We ran HSE06 on r2SCAN geometries on a Zn atom (with a share of the trapped electrons; neighbours O at 1.93, 1.95 and 2.01 Å; nearest metal Zn at 2.62 Å; 4.1 Å from the defect) at interstitial H (charge -1; as a hydroxyl; nearest metals Zn at 2.5 Å, Ga at 2.6 Å, Zn at 2.6 Å, Ga at 2.8 Å and In at 2.8 Å) in a-InGaZnO4 model prepared by cooling at 270 K/ps (remark: such values missed their lab check; a learned potential made the glass; it may ionize in a larger cell; metals trap two of the electrons, and in HSE06 such forms are almost never as stable as charge +1) and found that its nuclear quadrupole coupling constant C_Q of ⁶⁷Zn is 20.4 MHz and its asymmetry parameter η of the electric field gradient tensor is 0.26.